MgPdGa (100) surface (I4mm, #107), 8.1 Å thin film by HSE06 (remark: doubtful: it includes the strain energy of another functional's geometry) -> γ<sub>surf</sub> 1.28 J m⁻²
InPd<sub>4</sub>Sb<sub>3</sub> (010) surface (Imm2, #44), 11.2 Å thin film by MS-B86bl (remark: doubtful: it includes the strain energy of another functional's geometry) -> γ<sub>surf</sub> 1.10 J m⁻²
ZnAl<sub>3</sub> (110) surface (P4/mmm, #123), 6.0 Å thin film by HSE06 (remark: doubtful: it includes the strain energy of another functional's geometry) -> γ<sub>surf</sub> 1.01 J m⁻²
RuFeIr<sub>4</sub> (110) surface (Pmmm, #47), 6.5 Å thin film by MACE-MPA-0 (machine-learned potential) -> γ<sub>surf</sub> 2.36 J m⁻²